{"formula": "ordered In0.5Al0.5P", "sg": "P-4m2, #115", "case": "uniaxially strained by -2.4% along [100]", "xc": "DFT-PBEsol", "lattice constant c [Å]": 5.736, "density [g/cm³]": 3.759, "mean distance to the nearest neighbour [Å]": 2.409, "shortest distance from In to its first shell of neighbours [Å]": 2.516, "longest distance from In to its first shell of neighbours [Å]": 2.524, "mean transverse strain [%]": 0.666}
{"formula": "WC-type NbN", "sg": "P-6m2", "case": "-2% uniaxial strain along [11-20]", "xc": "DFT-PBEsol", "lattice constant c [Å]": 2.864, "density [g/cm³]": 8.425, "mean distance to the nearest neighbour [Å]": 2.204, "shortest distance from Nb to its first shell of neighbours [Å]": 2.204, "longest distance from Nb to its first shell of neighbours [Å]": 2.222, "mean transverse strain [%]": 0.450, "measured": "unstrained NbN (WC type, P-6m2): a = 2.95, c = 2.772 Å (N-deficient, NbN0.80-NbN0.90); unstrained NbN (hexagonal): density = 8.4 g/cm³"}
{"formula": "Al3PAs2", "sg": "P3m1, #156", "case": "(10-10) biaxial strain, ε = -1%", "xc": "DFT-PBEsol", "lattice constant c [Å]": 9.628, "density [g/cm³]": 3.318, "mean distance to the nearest neighbour [Å]": 2.402, "shortest distance from Al to its first shell of neighbours [Å]": 2.360, "longest distance from Al to its first shell of neighbours [Å]": 2.444, "strain normal to the (10-10) plane [%]": 0.710}
{"formula": "ordered Mg0.5Zn0.5O", "sg": "R-3m, #166", "case": "(11-20) biaxial strain, ε = -0.75%", "xc": "DFT-PBEsol", "lattice constant c [Å]": 14.51, "density [g/cm³]": 5.347, "mean distance to the nearest neighbour [Å]": 2.096, "shortest distance from Zn to its first shell of neighbours [Å]": 2.123, "longest distance from Zn to its first shell of neighbours [Å]": 2.139, "strain normal to the (11-20) plane [%]": 0.524}
{"formula": "α-rhombohedral B", "case": "(10-10) biaxial strain, ε = -2.4%", "xc": "DFT-PBEsol", "lattice constant c [Å]": 12.21, "density [g/cm³]": 2.612, "mean distance to the nearest neighbour [Å]": 1.696, "shortest distance from B to its first shell of neighbours [Å]": 1.633, "longest distance from B to its first shell of neighbours [Å]": 1.994, "strain normal to the (10-10) plane [%]": 0.787, "measured": "unstrained B (amorphous): density = 2.3 g/cm³ (298 to 300 K); unstrained B (α-rhombohedral, R-3m): a = 4.908, c = 12.567 Å (hexagonal axes)"}
{"formula": "hexagonal Li3P", "sg": "P63/mmc, #194", "xc": "DFT-r2SCAN", "lattice constant c [Å]": 7.547, "density [g/cm³]": 1.481, "measured": "a = 4.273, c = 7.595 Å (Na3As type), density = 1.43 g/cm³ (hexagonal)"}
{"formula": "tetragonal TiPbO3", "sg": "P4mm, #99", "case": "(001) biaxial strain, ε = +1%", "xc": "DFT-PBEsol", "remark": "doubtful", "lattice constant c [Å]": 4.138, "strain normal to the (001) plane [%]": -2.801, "measured": "unstrained TiPbO3 (tetragonal perovskite type, P4mm): a = 3.896, c = 4.136 Å"}
{"formula": "NbWC", "sg": "P4/nmm", "xc": "DFT-r2SCAN", "remark": "doubtful", "lattice constant c [Å]": 7.623, "mean distance from the W site to its first shell of neighbours [Å]": 2.076}